Simulation summary

According to r2SCAN, LaIrZn (space group P-62m) has an electronic density of states near the Fermi level (within about 0.4 eV) of 0.471 states/eV per atom.